Compound & Space group & Theory & RI at 589 nm (along a) & Real part of the refractive index for E ∥ b at 589 nm & Refractive index for 589 nm light polarised parallel to the c-axis \\
\hline
CuF$_{2}$ (copper difluoride) & Pbca, #61 & r²SCAN shifted to the HSE06 gap & 1.68 & 1.73 & 1.56 \\
NaInTe & Cmcm, #63 & r²SCAN+rVV10 shifted to the HSE06 gap & 3.27 & 3.31 & 1.50 \\